Simulation summary

Q: What does r2SCAN give for CdBe2Se3(010) (Fdd2) (11.6 Å film)?
A: The ionization potential (IP) is 5.95 eV.

Task: estimate the r2SCAN+D3(BJ)-ATM+SOC result for Zr2N2O(101) (I4/mmm) (3.8 Å film).
Answer: ionization potential (IP) 5.31 eV

Q: What does r2SCAN give for VZnAgO4(100) (I-4) (10.1 Å film)?
A: The ionization potential (IP) is 7.14 eV.

Task: estimate the sX-LDA result for the (010) surface of Ga2SSeTe (Cc) (10.3 Å film).
Answer: ionization potential (IP) 5.82 eV

Q: What does HSE06 give for the (11-20) surface of HgGe2S2 (R-3m) (3.6 Å film)?
A: The ionization potential (IP) is 5.31 eV.

Q: What does r2SCAN+D4 give for Zn2Cd2S3Se(11-20) (R3m) (6.0 Å film)?
A: The ionization potential (IP) is 6.05 eV.

Task: estimate the HSE06+D3(BJ) result for an ultrathin sheet of BiSbSeTe2 (Cm) (1 layer).
Answer: ionization potential (IP) 5.39 eV

Task: estimate the rev-vdW-DF2 result for an ultrathin sheet of BSe (boron monoselenide) (R3m) (1 layer).
Answer: ionization potential (IP) 5.84 eV

Task: estimate the r2SCAN result for Cd2BaCs2Te4(010) (C2/m) (7.1 Å film).
Answer: ionization potential (IP) 3.38 eV

Q: What does HSE12s give for InPS2Se2(100) (C2) (5.9 Å film)?
A: The ionization potential (IP) is 6.24 eV.

Q: What does HSE06 give for Bi2RbCsS4(100) (C2) (7.8 Å film)?
A: The ionization potential (IP) is 4.63 eV.

Q: What does r2SCAN+D3(BJ) give for AlBAs2(11-20) (R3m) (7.3 Å film)?
A: The ionization potential (IP) is 5.37 eV.

Task: estimate the r2SCAN result for ZnKSb(11-20) (P-6m2) (4.5 Å film).
Answer: ionization potential (IP) 3.37 eV

Task: estimate the HSE06 result for the (010) surface of Pb2HgS2I2 (C2/m) (6.6 Å film).
Answer: ionization potential (IP) 6.11 eV

Q: What does HSE06 give for ZnMg2Te3(010) (Cc) (6.7 Å film)?
A: The ionization potential (IP) is 6.19 eV.

Q: What does HSE06 give for an ultrathin sheet of SiC (silicon carbide)?
A: The ionization potential (IP) is 5.49 eV.

Q: What does HSE06@PBE give for ordered Cd0.5Hg0.5S(11-20) (R3m) (6.2 Å film)?
A: The ionization potential (IP) is 6.34 eV.

Q: What does mBEEF give for CdMgSSe(11-20) (P3m1) (4.2 Å film)?
A: The ionization potential (IP) is 6.74 eV.

Task: estimate the r2SCAN+D3(BJ) result for an ultrathin sheet of SnSSe (P63mc) (2 layers) (remark: doubtful).
Answer: ionization potential (IP) 6.67 eV

Task: estimate the r2SCAN result for the (0001) surface of Sr3CoC3N3 (P63/m) (8.0 Å film).
Answer: ionization potential (IP) 2.10 eV

Task: estimate the N12-SX result for the (100) surface of HgZn2S3 (Imm2) (7.8 Å film).
Answer: ionization potential (IP) 6.42 eV

Q: What does r2SCAN give for the (100) surface of ZnTe (Pmmn) (8.6 Å film)?
A: The ionization potential (IP) is 5.67 eV.
Experiment gives ZnTe (cubic) an ionisation energy of 5.76 eV (298 K, photoelectric threshold).

Task: estimate the HISS+SOC result for Sn2PbSe2Te(11-20) (P3m1) (6.5 Å film).
Answer: ionization potential (IP) 4.81 eV

Q: What does TASK give for the (010) face of AlNbO4 (aluminum niobate) (P21212) (7.4 Å film)?
A: The ionization potential (IP) is 6.56 eV.

Task: estimate the HISS result for ThFr2I6(10-10) (P-3m1) (7.3 Å film).
Answer: ionization potential (IP) 6.55 eV

Q: What does optB86b-vdW give for CdZn2Te3(100) (Cmc21) (19.7 Å film)?
A: The ionization potential (IP) is 5.36 eV.

Q: What does r2SCAN give for the (001) face of CdZrF6 (cadmium hexafluorozirconate) (Fm-3m) (12.7 Å film)?
A: The ionization potential (IP) is 9.96 eV.

Task: estimate the HISS result for ScRbO2(110) (I-42d) (4.2 Å film).
Answer: ionization potential (IP) 5.62 eV

Task: estimate the r2SCAN+D3(BJ) result for CuLi3Cl4(11-20) (R3m) (7.6 Å film).
Answer: ionization potential (IP) 5.24 eV

Task: estimate the r2SCAN result for the (11-20) surface of Cs4BeP2 (R-3m) (9.0 Å film).
Answer: ionization potential (IP) 2.30 eV

Q: What does LDA give for the (11-20) surface of HgSnSe (P3m1) (10.3 Å film)?
A: The ionization potential (IP) is 4.95 eV.

Q: What does MS-PBEl give for ordered Mg0.5Cd0.5S(100) (Pna21) (3.5 Å film)?
A: The ionization potential (IP) is 6.13 eV.